{"formula": "Cs₂IrOCl₅", "sg": "Cmcm, No. 63", "case": "fluorine atom occupying an oxygen lattice site, on 1 of 4 sublattice sites", "xc": "HISS", "theoretical energy gap between occupied and unoccupied states [eV]": 2.626, "cell spin magnetic moment [Bohr magnetons]": 7, "largest local spin magnetic moment μ_spin [Bohr magnetons]": 0.891}
{"formula": "ordered InP₀.₇₅As₀.₂₅", "sg": "Pm, No. 6", "case": "iron atom occupying an indium lattice site (site 1 of 8), on 1 of 16 sublattice sites", "xc": "r²SCAN", "theoretical energy gap between occupied and unoccupied states [eV]": 0.176}
{"formula": "Hf2ZrS4Se2", "sg": "P3m1", "case": "Br substituting for Se (next to 3 Hf), 1 in 8", "xc": "r2SCAN+D3(BJ)", "theoretical energy gap between occupied and unoccupied states [eV]": 0.000}
{"formula": "MgZn5Te6", "sg": "P3m1", "case": "Ga substituting for Zn (site 2 of 5), 1 in 15", "xc": "TASK", "theoretical energy gap between occupied and unoccupied states [eV]": 0.000}
{"formula": "stannite Cu₂ZnSiTe₄", "case": "tin atom occupying a tellurium lattice site, on 1 of 16 sublattice sites", "xc": "HSE06", "theoretical energy gap between occupied and unoccupied states [eV]": 0.000}
{"formula": "Sc2GeO5", "sg": "C2/c", "case": "neutral Sc vacancy (site 3 of 3), 48-atom cell", "xc": "HSE06", "theoretical energy gap between occupied and unoccupied states [eV]": 2.197, "largest local spin magnetic moment μ_spin [Bohr magnetons]": 0.838}
{"formula": "Sr₄RuGaO₈", "sg": "Cmmm, No. 65", "xc": "optB86b-vdW", "remark": "not the ground state", "theoretical energy gap between occupied and unoccupied states [eV]": 0.223}
{"formula": "Ge₂Si", "sg": "P-3m1, No. 164", "case": "neutral germanium vacancy (next to 3 Ge and 1 Si), 24-atom simulation cell", "xc": "r2SCAN+rVV10", "theoretical energy gap between occupied and unoccupied states [eV]": 0.000}
{"formula": "HfZr₂SnS₈", "sg": "P3m1, No. 156", "case": "antimony atom occupying a sulfur lattice site (site 1 of 8), on 1 of 24 sublattice sites", "xc": "PBE0", "theoretical energy gap between occupied and unoccupied states [eV]": 0.000}
{"formula": "wolframite-type scandium tantalate", "sg": "P2/c, No. 13", "case": "arsenic atom occupying an oxygen lattice site (next to 2 Sc and 1 Ta), on 1 of 16 sublattice sites", "xc": "GGA-PBEsol", "theoretical energy gap between occupied and unoccupied states [eV]": 0.457}
{"formula": "Cu2SiS3", "sg": "Cmc21", "case": "V substituting for Si, 1 in 6", "xc": "evGW@r2SCAN", "theoretical energy gap between occupied and unoccupied states [eV]": 1.184}
{"formula": "K₁₆Au₄TeCl₁₁", "sg": "I4/mmm, No. 139", "xc": "M11", "theoretical energy gap between occupied and unoccupied states [eV]": 5.584, "largest local spin magnetic moment μ_spin [Bohr magnetons]": 0.551}